{"compound": "Pd3PtB2", "space_group": "Pm", "method": "r²SCAN", "electrons per atom (filled shells, Pd 4d)": 9.1, "band centre from the Fermi level (filled shells, Pd 4d) [eV]": -3.52, "electrons per atom (filled shells, Pt 5d)": 8.8, "band centre from the Fermi level (filled shells, Pt 5d) [eV]": -3.98, "electrons per atom (filled shells, B 2p)": 2.4, "band centre from the Fermi level (filled shells, B 2p) [eV]": -4.96}
{"compound": "ordered Hf0.2Ti0.8Mn", "space_group": "P4/mmm", "method": "r²SCAN", "states at Fermi level with spin-orbit coupling [per eV per atom]": 0.95, "cohesive energy with spin-orbit coupling [eV/atom]": 4.18}
{"compound": "CaLaIr4", "space_group": "F-43m", "method": "r²SCAN", "unscreened plasma energy of free electrons [eV]": 3.13, "lowest plasmon [eV]": 12.68, "plasmonic quality −ε1/ε2 at 633 nm": 0.38, "sunlight absorbed by an opaque piece [%]": 33, "daylight through a 10 nm film [%]": 17, "mean interband ε2 from 800 to 2500 nm": 62}
{"compound": "RhIr7", "space_group": "Fm-3m", "method": "r²SCAN", "interband ε2 (0.5 eV)": 69, "interband ε2 (0.75 eV)": 61, "interband ε2 (1 eV)": 46, "interband ε2 (1.25 eV)": 39, "interband ε2 (1.5 eV)": 35, "interband ε2 (2 eV)": 35}
{"compound": "YNi4Pt", "space_group": "F-43m", "method": "r²SCAN", "electrons per atom (filled shells, Y 4d)": 2.4, "band centre from the Fermi level (filled shells, Y 4d) [eV]": -2.81, "electrons per atom (filled shells, Ni 3d)": 8.8, "band centre from the Fermi level (filled shells, Ni 3d) [eV]": -1.77, "electrons per atom (filled shells, Pt 5d)": 9.0, "band centre from the Fermi level (filled shells, Pt 5d) [eV]": -3.06}
{"compound": "Sr12Au6Sn", "space_group": "Im-3", "method": "r²SCAN", "nearest neighbours (Au–Au) [Å]": 2.81, "nearest neighbours (Sr–Au) [Å]": 3.08, "nearest neighbours (Sr–Sn) [Å]": 3.87}
{"compound": "MnSnMoO6", "space_group": "P4_2nm", "method": "r2SCAN+U", "Curie temperature [K]": 198, "mean field temperature [K]": 342, "Curie Weiss temperature [K]": 182, "magnon bandwidth [meV]": 226, "spin wave stiffness [meV Å²]": 121, "exchange stiffness [pJ/m]": 2.4}
{"compound": "ZrTaFe", "space_group": "Imma", "method": "r²SCAN", "elastic constant (C44) [GPa]": 77.9, "elastic constant (C55) [GPa]": 43.9, "elastic constant (C66) [GPa]": 71.7}